crystal, symmetry, system, functional, remark, substitution energy [eV]
pyrochlore Lu2Sn2O7, -, "point defect Sr_{Lu}, 1 out of 8", DFT (PBEsol), -, 3.62
Cr3Si-type Mo3Sn, -, "point defect Pb_{Sn}, 1 out of 8", MACE-MPA-0 (machine-learned potential), -, 1.51
monoclinic CsGaSe2, "C2/c, #15", "point defect Si_{Ga}, 1 out of 8", HSE06 hybrid DFT, doubtful: it includes the strain energy of another functional's geometry, 2.15
VPt3S2Se6, -, "Bi substituting for S (next to 3 Pt) in a sheet, 1 in 6", HSE06 hybrid DFT, doubtful: it includes the strain energy of another functional's geometry, 1.04